Within DFT (PBEsol), LT-PtTiGe is found to have a VRH shear modulus G of 64.11 GPa, a modulus of elasticity (Hill average) of 170.6 GPa, a C11 of 223.8 GPa, a C12 of 139.8 GPa and a C44 of 85.14 GPa.
InTi3N4 (space group Pm-3m, no. 221) was studied in GFN1-xTB (tight binding), where its VRH shear modulus G equals 136.4 GPa, its modulus of elasticity (Hill average) equals 342.7 GPa, its highest zone-center phonon frequency of the computed cell equals 728.2 cm^-1, its isotropic Poisson ratio (VRH) equals 0.257, its polycrystalline longitudinal elastic wave velocity vl equals 7.375 km/s and its speed of sound (shear waves, polycrystal) equals 4.221 km/s.